Calculated properties

Task: estimate the r2SCAN result for AgRhGeS4 in Imma.
Answer: modulus of rigidity (G) 39.6 GPa, elastic modulus (E) 104 GPa, transverse contraction ratio 0.32, crystallographic density Dx 5.19 g cm⁻³, bulk modulus (K) 95.7 GPa and universal elastic anisotropy index 0.48

Task: estimate the r2SCAN result for BaAu3 in Pmmm.
Answer: V/N 27.9 A^3/atom